First-principles data

Q: What does HSE06 + Boltzmann transport with a constant relaxation time give for hcp caesium (r2SCAN-relaxed structure) (remark: the same calculation in r2SCAN missed its lab check on Hall coefficients for a constant mean free path)?
A: The ordinary weak-field Hall coefficient at 295 K (negative if electron-like) (field along a) is -7.64 ×10⁻¹⁰ m³/C, the ordinary weak-field Hall coefficient at 295 K (negative if electron-like) (field along c) is -7.06 ×10⁻¹⁰ m³/C and the ordinary weak-field Hall coefficient at 295 K (negative if electron-like) (averaged over directions) is -7.45 ×10⁻¹⁰ m³/C.

Task: estimate the r2SCAN + Boltzmann transport with electron-phonon scattering result for W (Im-3m) (remark: this method missed its lab check on Hall coefficients for a constant mean free path).
Answer: ordinary weak-field Hall coefficient at 295 K (negative if electron-like) 1.26 ×10⁻¹⁰ m³/C and phonon-limited Hall mobility at 295 K 26 cm²/(V s)

Q: What does LAK + Boltzmann transport with a constant mean free path give for CsCl-type TiOs (r2SCAN-relaxed structure) (remark: the same calculation in r2SCAN missed its lab check)?
A: The ordinary weak-field Hall coefficient at 295 K (negative if electron-like) is 4.70 ×10⁻¹⁰ m³/C.

Q: What does r2SCAN + spin-orbit coupling + Boltzmann transport with a constant mean free path give for Heusler ScCu2Ga (Fm-3m) (r2SCAN-relaxed structure) (remark: the same calculation in r2SCAN missed its lab check)?
A: The ordinary weak-field Hall coefficient at 295 K (negative if electron-like) is 2.55 ×10⁻¹⁰ m³/C.

Task: estimate the PBEsol + Boltzmann transport with a constant mean free path result for Lu2NiSn6 (Cmmm) (crystal structure from r2SCAN, cell edges a, c, b in order of increasing length) (remark: the same calculation in r2SCAN missed its lab check; a component's sign depends on the scattering that is assumed; so anisotropic that a polycrystal's value can lie far from the mean).
Answer: ordinary weak-field Hall coefficient at 295 K (negative if electron-like) (field along a) 5.49 ×10⁻¹⁰ m³/C, ordinary weak-field Hall coefficient at 295 K (negative if electron-like) (field along b) 1.48 ×10⁻¹⁰ m³/C, ordinary weak-field Hall coefficient at 295 K (negative if electron-like) (field along c) 3.60 ×10⁻¹⁰ m³/C and ordinary weak-field Hall coefficient at 295 K (negative if electron-like) (averaged over directions) 3.52 ×10⁻¹⁰ m³/C

Task: estimate the HSE06 + Boltzmann transport with a constant mean free path result for 1T''-niobium(IV) telluride (r²SCAN geometry, b < c < a setting) (remark: the same calculation in r2SCAN missed its lab check; without dispersion, so weakly bound layers or chains may lie too far apart; so anisotropic that a polycrystal's value can lie far from the mean).
Answer: ordinary weak-field Hall coefficient at 295 K (negative if electron-like) (averaged over directions) 1.21 ×10⁻¹⁰ m³/C

Task: estimate the LAK + Boltzmann transport with a constant mean free path result for L12 TiPt3 (Pm-3m) (r2SCAN-relaxed structure) (remark: the same calculation in r2SCAN missed its lab check; the mean Hall coefficient's sign depends on the scattering that is assumed; may not be converged).
Answer: ordinary weak-field Hall coefficient at 295 K (negative if electron-like) -0.268 ×10⁻¹⁰ m³/C

Task: estimate the r2SCAN + spin-orbit coupling + Boltzmann transport with a constant relaxation time result for Ni2Ga3 (P-3m1) (r2SCAN structure) (remark: the same calculation in r2SCAN missed its lab check on Hall coefficients for a constant mean free path).
Answer: ordinary weak-field Hall coefficient at 295 K (negative if electron-like) (field along a) 2.67 ×10⁻¹⁰ m³/C, ordinary weak-field Hall coefficient at 295 K (negative if electron-like) (field along c) 3.72 ×10⁻¹⁰ m³/C and ordinary weak-field Hall coefficient at 295 K (negative if electron-like) (averaged over directions) 3.02 ×10⁻¹⁰ m³/C

Q: What does LAK + Boltzmann transport with a constant mean free path give for SrCo2Al9 (P6/mmm) (r2SCAN-relaxed structure) (remark: the same calculation in r2SCAN missed its lab check)?
A: The ordinary weak-field Hall coefficient at 295 K (negative if electron-like) (field along a) is 13.0 ×10⁻¹⁰ m³/C, the ordinary weak-field Hall coefficient at 295 K (negative if electron-like) (field along c) is 6.12 ×10⁻¹⁰ m³/C and the ordinary weak-field Hall coefficient at 295 K (negative if electron-like) (averaged over directions) is 10.7 ×10⁻¹⁰ m³/C.

Task: estimate the r2SCAN + Boltzmann transport with a constant mean free path result for paolovite (Pd2Sn) (DFT-r2SCAN optimised structure, b0 < a0 < c0) (remark: this method missed its lab check; a component's sign depends on the scattering that is assumed).
Answer: ordinary weak-field Hall coefficient at 295 K (negative if electron-like) (field along a) -0.919 ×10⁻¹⁰ m³/C, ordinary weak-field Hall coefficient at 295 K (negative if electron-like) (field along b) -2.13 ×10⁻¹⁰ m³/C, ordinary weak-field Hall coefficient at 295 K (negative if electron-like) (field along c) -0.215 ×10⁻¹⁰ m³/C and ordinary weak-field Hall coefficient at 295 K (negative if electron-like) (averaged over directions) -1.09 ×10⁻¹⁰ m³/C

Q: What does LAK + Boltzmann transport with a constant relaxation time give for YPtP (P-6m2) (r2SCAN-relaxed structure) (remark: the same calculation in r2SCAN missed its lab check on Hall coefficients for a constant mean free path; a component's sign depends on the scattering that is assumed)?
A: The ordinary weak-field Hall coefficient at 295 K (negative if electron-like) (field along a) is 0.315 ×10⁻¹⁰ m³/C, the ordinary weak-field Hall coefficient at 295 K (negative if electron-like) (field along c) is 16.7 ×10⁻¹⁰ m³/C and the ordinary weak-field Hall coefficient at 295 K (negative if electron-like) (averaged over directions) is 5.78 ×10⁻¹⁰ m³/C.

Q: What does PBEsol + Boltzmann transport with a constant relaxation time give for Zr2NiAs2 (P63/mmc) (r2SCAN structure) (remark: the same calculation in r2SCAN missed its lab check on Hall coefficients for a constant mean free path)?
A: The ordinary weak-field Hall coefficient at 295 K (negative if electron-like) (field along a) is -40.0 ×10⁻¹⁰ m³/C, the ordinary weak-field Hall coefficient at 295 K (negative if electron-like) (field along c) is -30.1 ×10⁻¹⁰ m³/C and the ordinary weak-field Hall coefficient at 295 K (negative if electron-like) (averaged over directions) is -36.7 ×10⁻¹⁰ m³/C.

Q: What does HSE06 + Boltzmann transport with a constant mean free path give for NiAs2 (Pbca) (r2SCAN structure, axes a < b < c) (remark: the same calculation in r2SCAN missed its lab check; a component's sign depends on the scattering that is assumed)?
A: The ordinary weak-field Hall coefficient at 295 K (negative if electron-like) (field along a) is -6.48 ×10⁻¹⁰ m³/C, the ordinary weak-field Hall coefficient at 295 K (negative if electron-like) (field along b) is 22.8 ×10⁻¹⁰ m³/C, the ordinary weak-field Hall coefficient at 295 K (negative if electron-like) (field along c) is -5.05 ×10⁻¹⁰ m³/C and the ordinary weak-field Hall coefficient at 295 K (negative if electron-like) (averaged over directions) is 3.76 ×10⁻¹⁰ m³/C.

Q: What does r2SCAN + Boltzmann transport with a constant mean free path give for A15 V3Sb (r2SCAN-relaxed structure) (remark: this method missed its lab check; the bands' parts of the mean Hall coefficient nearly cancel, so unequal scattering could change even its sign)?
A: The ordinary weak-field Hall coefficient at 295 K (negative if electron-like) is 7.14 ×10⁻¹⁰ m³/C.

Q: What does r2SCAN + Boltzmann transport with a constant mean free path give for Lu5Ir3 (P63/mcm) (r2SCAN-relaxed structure) (remark: this method missed its lab check; the mean Hall coefficient's sign depends on the scattering that is assumed; may not be converged)?
A: The ordinary weak-field Hall coefficient at 295 K (negative if electron-like) (field along a) is -7.90 ×10⁻¹⁰ m³/C, the ordinary weak-field Hall coefficient at 295 K (negative if electron-like) (field along c) is 2.55 ×10⁻¹⁰ m³/C and the ordinary weak-field Hall coefficient at 295 K (negative if electron-like) (averaged over directions) is -4.41 ×10⁻¹⁰ m³/C.

Task: estimate the r2SCAN + Boltzmann transport with a constant relaxation time result for NaPt3O4 (Pm-3n) (r2SCAN-relaxed structure) (remark: this method missed its lab check on Hall coefficients for a constant mean free path).
Answer: ordinary weak-field Hall coefficient at 295 K (negative if electron-like) 1.24 ×10⁻¹⁰ m³/C